DFT results

Q: What does HSE06 give for the (11-20) surface of InGa3N2Sb2 (R3m) (9.5 Å film)?
A: The theoretical band gap is 0.2 eV.

Task: estimate the HSE06 result for an As dopant on an O site (As_{O}) (2-fold site) in trigonal ordered Rb1.5Na0.5WO4 (P-3m1) (1 in every 16 substituted) (remark: doubtful: the cell's symmetry or starting geometry may have kept it from a lower structure).
Answer: theoretical widest gap near the Fermi level 2.467 eV and theoretical gap between filled and empty levels 0.874 eV

Task: estimate the r2SCAN result for tetragonal O5PRu2 (I4_1/amd).
Answer: theoretical band gap 0.0 eV

Q: What does HSE06 give for a neutral Sc vacancy (V_{Sc}) in orthorhombic NNiOSc (Pmmm) (periodic cell with 32 atoms) (remark: doubtful)?
A: The largest spin moment on one atom is 1.657 μB.

Task: estimate the HSE06 result for the (001) surface plane of monoclinic CoPTe (P2_1/c) (11.5 Å thick layer).
Answer: theoretical smallest direct gap 0.404 eV

Task: estimate the HISS result for In substituting for Pd in PtPd3Al3Ge (R3) (1 in 12).
Answer: density of states within about 0.4 eV of the Fermi level 0.244 states/eV per atom

Task: estimate the LAK result for monoclinic C2MoN4RuTa4 (Cm) (remark: doubtful: it includes the strain energy of another functional's geometry).
Answer: formation energy -0.5 eV/atom

Task: estimate the r²SCAN+D3(BJ)-ATM result for monoclinic Ag2SiTe3 (Cc).
Answer: mean electron effective mass 0.11 m_e